{"compound": "freestanding (011)-oriented HfO2 thin film 8 cation layers thick, cut from the ferroelectric orthorhombic Pca2_1 phase", "system": "polar along c, each face carrying 2 H2O per 37 Å² surface cell", "method": "LDA on r²SCAN+rVV10 geometries", "remark": "the same calculation in r2SCAN+rVV10 missed its lab check; includes the effect of the field from its faces' net charge; the bare film is only metastable", "integral adsorption energy per H2O, starting from the uncovered film (negative for exothermic uptake) [eV]": -1.996}
{"compound": "InAl3P4", "space_group": "P-43m, No. 215", "system": "sodium incorporated on the indium sublattice (Na_In), atomically ordered alloy", "method": "DD-RSH-CAM", "(+1/0) charge transition level above the VBM [eV]": 0.37, "(+1/0) charge transition level below the CBM [eV]": 2.18, "(0/−1) charge transition level above the VBM [eV]": 0.81, "(0/−1) charge transition level below the CBM [eV]": 1.74, "(−1/−2) charge transition level above the VBM [eV]": 1.19, "(−1/−2) charge transition level below the CBM [eV]": 1.36}
{"compound": "Si-decorated bcc W Σ3(110) twist GB", "system": "substituted for W where the boundary is most open, one solute atom per 0.85 nm² of grain boundary", "method": "r2SCAN", "remark": "this method missed its lab check", "segregation energy relative to a substitutional site in bulk W (negative = favorable segregation) [eV]": 0.09}
{"compound": "NbN", "space_group": "P-6m2, No. 187", "system": "bismuth incorporated on the nitrogen sublattice (Bi_N)", "method": "r2SCAN", "remark": "not checked against measurements", "defect formation energy of dissolved Bi, chemical potentials set by bulk Bi and N2 [eV]": 12.79}
{"compound": "amorphous multicomponent oxide with In, Ga and Zn cations in a mole ratio of 1:3:6", "system": "O atom (of those within 4 Å) whose 1s level changes most at an O vacancy (charge 0)", "method": "r²SCAN with half a core hole", "remark": "such values missed their lab check; a learned potential made the glass; some sites may ionize in a larger cell; some sites include a lasting rearrangement of the glass", "mean of 33 site-resolved O K-edge NEXAFS onsets (threshold of 0.25 Mb, spectra broadened by 1 eV and calibrated to the experimental peak of ZnO) [eV]": 531.75, "minimum O K-edge absorption onset over 33 sites (cross-section threshold 0.25 Mb, 1 eV broadening, calibrated to the measured ZnO peak) [eV]": 530.51, "max E_onset of the O K edge (33 sites, σ_abs = 0.25 Mb, broadening 1 eV, aligned to exp. ZnO peak) [eV]": 533.02, "1σ dispersion in the onset position of the oxygen K absorption edge over 33 sites [eV]": 0.60, "mean O K-edge absorption threshold energy over the 3 sites coordinated to 1 Ga and 2 Zn (defined at 0.25 Mb, 1 eV broadening, energy axis calibrated on the measured ZnO peak) [eV]": 532.05}
{"compound": "BN", "space_group": "F-43m", "system": "Cr on B's site, net spin 4 μB at charge -1 and 5 μB at charge -2", "method": "DD-r²SCAN + one-dimensional multiphonon theory with HSE06 coupling", "remark": "such values missed their lab check badly, and real capture can be far faster", "direct multiphonon-emission cross section for conduction-band electron capture at 300 K, q = -1 [cm²]": 1.4e-17}
{"compound": "cubic GaAs", "system": "migration of the vanadium interstitial, path: the lowest for long-range travel, charge +2", "method": "r2SCAN", "remark": "this method missed its lab check", "diffusion barrier at -1.5% volume change under isotropic (hydrostatic) strain [eV]": 1.507, "diffusion barrier at +1.5% volume change under isotropic (hydrostatic) strain [eV]": 1.366, "migration energy at -2% biaxial strain in the (001) plane for the most favorable orientation [eV]": 1.517, "migration energy at +2% biaxial strain in the (001) plane for the most favorable orientation [eV]": 1.307, "minimum hopping barrier among orientations at ε = -1% under uniaxial stress σ ∥ [110] [eV]": 1.438, "minimum hopping barrier among orientations at ε = +1% under uniaxial stress σ ∥ [110] [eV]": 1.392}
{"compound": "substitutional In on an Si site near the amorphous SiO2/amorphous InGaZnO4 interface", "system": "2.1 Å deep in the a-SiO2 layer measured from interface 2, bonded to 4 O", "method": "HSE06", "remark": "one site in one model", "total spin moment in charge state -1 [μ_B]": 0.00, "nearest-neighbour distance of the In atom (In–O), q = -1 [Å]": 1.979, "atomic charge of In in the intrinsic atomic orbital basis, charge state -1 [e]": 1.32}
{"compound": "CH3OH adsorbed on the Ir(211) surface with 1.6 preadsorbed Cp ligands per nm²", "system": "slab area 1.82 × 10⁻¹⁴ cm² per cell", "method": "optB88-vdW//rev-vdW-DF2", "remark": "the same calculation in rev-vdW-DF2 missed its lab check on clean surfaces; the clean surface's cell may differ in width", "change in adsorption energy relative to the clean surface (positive = weaker binding) [eV]": 0.11}
{"compound": "clean (100) surface of germanium with p(2×2) ordering of buckled dimers", "system": "C atom (bonded to H, 2 C and Ru; C-C 1.42 to 1.44 Å, C-Ru 2.20 Å; one of 4 alike) of intact adsorbed Ru(EtCp)2, adsorption density 0.78 nm⁻²", "method": "HSE06 ΔSCF on r²SCAN+rVV10 geometries", "remark": "not checked against measurements; partly dissociated, with a bond stretched by over 18%", "core-level C 1s binding-energy shift (relative to C bonded to H, 2 C and Ru in gaseous Ru(EtCp)2, a mean over 4 such atoms) [eV]": 0.08}
{"compound": "Y2O3(111) (bixbyite phase, hydroxylated, 3.1 μ-OH/nm²) + 1.0 adsorbed HCl/nm²", "system": "periodic surface cell, 1.94 nm² in area", "method": "r²SCAN+rVV10", "remark": "a rebuilt layer, which a real surface needn't reach", "energy of the highest occupied electronic state in the slab's upper half, with the vacuum level at zero [eV]": -5.48, "LUMO energy of the top half of the slab with respect to the vacuum level [eV]": -1.21}
{"compound": "β-Si3N4(0001) with 6.0 × 10¹⁴ NH2/cm² and 6.0 × 10¹⁴ NH/cm²", "system": "etch step (*N)2(*NH)Si(OCH3) + HCl(g) → (*N)2SiCl(OCH3)···*NH2 (HCl adding across the Si-N back bond (to *NH)), simulation box with 1.50 nm² in-plane area", "method": "RPBE//r²SCAN+rVV10", "remark": "not checked against measurements; a proton is already shared or passed in the adsorbed state", "E_ads of the reactant (negative if bound) [eV]": -0.56}
{"compound": "loss of one N atom from adsorbed CH3N to the Pt(111) surface, leaving CH3* and N*", "method": "RPBE//rev-vdW-DF2", "remark": "not checked against measurements", "ΔE of reaction with adsorbates at infinite separation [eV]": 0.40}
{"compound": "F-covered AlN(0001) (3 F per 4 topmost Al)", "system": "surface F atom (bonded to Al, and to Si of the adsorbate; level with the adsorbate-free surface's top heavy atom) beside reacted SiH2Cl2 (split into ClH2Si (on Al and F) and Cl (on Al)), adsorption density 1.00 nm⁻²", "method": "HSE06 ΔSCF on r²SCAN+rVV10 geometries", "remark": "its lab check passed, but had no case like this; the slab has an unscreened polarization field; the slab's own field lowers the top's lines by roughly 0.55 eV against the substrate's; other products may be lower", "binding energy E_b of the fluorine 1s level with respect to the vacuum level of the surface without adsorbates (calibrated to one measured line) [eV]": 694.73}
{"compound": "gas-phase proton-transfer reaction WOCl4 + CH3SH → WO(CH3S)Cl3 + HCl", "method": "ωB97M-V//ωB97X-D3(BJ)", "remark": "this method missed its lab check on transition metals' reaction enthalpies", "enthalpy of reaction at 298 K [kJ/mol]": 12.5, "Gibbs free energy of reaction at 100 °C and 1 bar [kJ/mol]": 18.2, "Gibbs free energy of reaction at 200 °C and 1 bar [kJ/mol]": 20.0, "Gibbs free energy of reaction at 300 °C and 1 bar [kJ/mol]": 21.6, "Gibbs free energy of reaction at 400 °C and 1 bar [kJ/mol]": 23.2}
{"compound": "α-Al2O3", "space_group": "R-3c", "system": "C on Al's site next to Ga on Al's site, charge +3, spin 1, about C1 symmetry, nucleus: O with 3 Al at 1.88 to 2.02 Å, with the most spin", "method": "r²SCAN on HSE06 geometries", "electric quadrupole interaction constant eQV_zz/h of O-17 [MHz]": -10.3, "Voronoi spin population of the atom [electrons]": 0.684}
{"compound": "monoclinic ZrO2", "system": "aluminum–carbon complex (Al_Zr–C_O), charge +2, spin 1/2, on the O site with 3 Zr at a mean 2.09 Å, about C1 symmetry, nucleus: Zr with 6 O at 2.02 to 2.29 Å and 1 C at 2.63 Å, 2.63 Å from the atom with the most spin", "method": "DD-PBE0 on HSE06 geometries", "remark": "the isotropic part lacks core polarization", "Zr-91 spin-dipolar hyperfine constant A_dip (A∥ = A_iso + 2A_dip) [MHz]": -8.00}
{"compound": "the aqueous cleavage of the Ti-N bond of TiF3-NH2 (a cluster model of the oxidised surface of a nitride of Ti) by HF2⁻", "system": "3 further explicit waters, etchant at 1 mol/L, an alternative to the lowest path found, a path on which the metal first binds the new group", "method": "r²SCAN-D4/SMD//B3LYP-D4", "remark": "this method missed its lab check; the metal has fewer neighbors than in many solids, so may react far more easily than its film; the metal may hold too few waters; ωB97M-V's barriers on metals are below measured ones", "ΔG‡(25 °C, largest rise from reactants or any earlier minimum) [kJ/mol]": 53.9}
{"compound": "α-cristobalite SiO2(101) with 4.9 NH2 per nm²", "system": "etch step (*O)2SiF2 + HF(g) + HF(g) → (*O)SiF3 + *OH + HF(g) (HF breaking the Si-O back bond, with a second HF as the proton's relay; once the site has reacted with 1 HF), 1.63 nm² cell", "method": "HSE06-D3(BJ)//r²SCAN+rVV10 with a CCSD(T) cluster correction", "remark": "r2SCAN+rVV10 missed its lab check on barriers; a higher saddle may lie on the way; the surface is metastable, as it has a lower form", "activation energy E_a with respect to the adsorbed reactant state [eV]": 1.65, "saddle-point energy relative to the separated-reactant asymptote [eV]": 0.42, "backward activation energy E_a,b (adsorbed products as reference) [eV]": 0.98}
{"compound": "polar orthorhombic (Pca21) HfO2 with Sc on 6.25% of the cation sites and P on 6.25% of the cation sites", "system": "stress-free, one quasi-random Hf28Sc2P2O64 cell", "method": "HSE06", "remark": "not checked against measurements", "theoretical bandgap (counting any defect levels) [eV]": 5.96}
{"compound": "amorphous gallium zinc oxide with an atomic Ga:Zn ratio of 1:1", "system": "Zn atom (bonded to 5 O; to 4 O without the defect; 2.58 Å from the defect) at interstitial H (charge -1; as a hydroxyl; nearest metals Ga at 2.5 Å, Zn at 2.6 Å, Zn at 2.8 Å, Zn at 2.8 Å and Ga at 3.1 Å)", "method": "HSE06 on r²SCAN geometries", "remark": "such values missed their lab check; a learned potential made the glass; metals trap two of the electrons; includes a lasting rearrangement of the glass", "electric quadrupole interaction constant C_Q(⁶⁷Zn) [MHz]": 28.0}
{"compound": "In2O3 in the Ia-3 structure with 3.12% substitution of In by Re (9.5×10²⁰ cm⁻³)", "system": "charge-neutral periodic doping, site bonded to 6 oxygen atoms, cell fixed to the undoped r2SCAN lattice, dopant site symmetry -3, no spin-orbit interaction", "method": "HSE06 on r²SCAN geometries", "remark": "this method missed its lab check", "theoretical E_g(doped) − E_g(undoped), taken between host-like band edges [eV]": -0.012}
{"compound": "the reaction Ru(acac)3* → Ru(acac)2* + acac* on Ru(10-15) precovered with 5.9 CO per nm²", "system": "1.69 nm² cell, acac: acetylacetonate", "method": "rev-vdW-DF2", "remark": "this method missed its lab check on clean surfaces' barriers", "E_TS − E_IS, with the adsorbed reactant as initial state [eV]": 0.26, "difference in gas-referenced transition-state energy between the covered and clean surfaces (covered − clean) [eV]": 1.08}
{"compound": "an O vacancy in amorphous In-Ga oxide (In:Ga = 1:2)", "system": "mean over 9 sites with 1 In + 2 Ga around the O site", "method": "HSE06", "remark": "a learned potential made the glass; not checked against measurements; the RPA puts such levels lower in energy; some of its traps are shallow in r2SCAN, and may ionise in a larger cell", "(+2/0) charge transition level below the CBM [eV]": -0.21, "E_CBM − ε(+2/0), with any energy-lowering hop made in each charge state [eV]": -0.32, "+2/0 thermodynamic charge-state transition level below the conduction band minimum, one site for both charges [eV]": 0.04}
{"compound": "outward hopping of F at the Al termination of NiAl(100)", "system": "1.5 fluorine atoms per square nanometer, reaching the best surface site from the best buried site no deeper than 2.15 Å", "method": "RPBE on rescaled rev-vdW-DF2 geometries", "remark": "not checked against measurements", "effective barrier for the overall process, ZPE not included [eV]": 0.57}
{"compound": "the reaction AlH(CH3)2* → Al(CH3)2* + H* on Al/Ru-terminated RuAl(110)", "method": "RPBE//rev-vdW-DF2", "remark": "this method puts whole depositions too far uphill", "ΔE of reaction with adsorbates at infinite separation [eV]": -0.05}
{"compound": "amorphous multicomponent oxide with In, Ga and Zn cations in a mole ratio of 2:1:1", "system": "O atom (neighbours Ga at 1.92 Å (which has 4 O), In at 2.11 Å (5 O), In at 2.17 Å (5 O), In at 2.27 Å (6 O)), non-defective cell, melt-quench realization 5, spectrum broadened by 1 eV, photon energies calibrated using the experimental ZnO peak", "method": "r²SCAN with a full core hole", "remark": "not checked against measurements; a learned potential made the glass", "O K-edge XANES peak height (absolute cross section, peak 1 of 2) [Mb]": 1.25, "O K-edge XANES peak height (absolute cross section, 2nd of 2 peaks) [Mb]": 0.64}
{"compound": "amorphous InGaZnO4 of low density (5.24 g/cm³)", "system": "Zn atom (bonded to 4 O; 3.95 Å from the defect) at interstitial H (charge +1; as a hydroxyl; nearest metals Zn at 2.5 Å, Zn at 2.6 Å, Ga at 3.3 Å, Zn at 3.4 Å and In at 3.4 Å)", "method": "HSE06 on r²SCAN geometries", "remark": "such values missed their lab check; a learned potential made the glass; includes a lasting rearrangement of the glass", "electric quadrupole interaction constant C_Q(⁶⁷Zn) [MHz]": -23.3}
{"compound": "antiparallel-stacked heterobilayer of CdCl2 atop GaSe with the stacking sequence AbbA AcB", "system": "stacking notation starts at the bottom, capitals mark anions, common in-plane lattice imposed on the layers", "method": "optB86b-vdW", "remark": "not checked against measurements; sensitive to the choice of valence shells", "total energy relative to the AbbA BaC-stacked bilayer [meV per unit cell]": 62.97, "vertical distance between the nearest atomic planes of adjacent layers [Å]": 3.723}
{"compound": "restructured C54 TiSi2(001) with 5.1 Br nm⁻² adsorbed on the initially bare surface", "system": "reaction 1/2 Br2(g) → Br(surface), periodic surface cell, 1.57 nm² in area", "method": "r²SCAN+rVV10", "remark": "not checked against measurements; a rebuilt layer, which a real surface needn't reach", "mean differential reaction energy over the range from zero to this coverage [eV]": -2.49, "mean differential reaction energy over the coverage step from 3.8 per nm² to this coverage [eV]": -2.56}
{"compound": "reaction of [TiO(OH)4]²⁻ with C6H5NO2 in water to give [TiO(C6H4NO2)(OH)3]²⁻ and H2O", "system": "ligand, in any protonation state: picolinate", "method": "ωB97M-V/SMD//B3LYP-D4 with 12 explicit outer waters", "remark": "not checked against measurements, and ωB97M-V/SMD's mean absolute error on binding constants is 2.5 log units", "common logarithm of the reaction equilibrium constant at 25 °C": 6.4, "standard molar Gibbs energy of reaction at 25 °C [kJ/mol]": -36.8}
{"compound": "hydroxylated wurtzite ZnO(10-10) bearing terminal OH, bridging OH and H2O at 3.0, 3.0 and 3.0 per nm² respectively", "system": "Si atom (in C3H9Si; bonded to 3 C, and to O of the surface) of the adsorbed product of the step O-H* + SiMe3(NMe2) → O-SiMe3* + HNMe2, adsorption density 0.75 nm⁻²", "method": "r²SCAN ΔSCF on r²SCAN+rVV10 geometries", "remark": "not checked against measurements; the product may have lower forms", "Si 2p3/2 core-electron binding energy shift (ΔCEBE) from Si attached to N and 3 C in an isolated Me3SiNMe2 molecule [eV]": -0.81, "initial-state contribution to the Si 2p3/2 XPS shift relative to Si bonded to N and 3 C in the isolated SiMe3(NMe2) molecule [eV]": 0.02, "final-state (screening) contribution to the Si 2p3/2 binding-energy shift relative to Si bonded to N and 3 C in gaseous SiMe3(NMe2) [eV]": -0.83}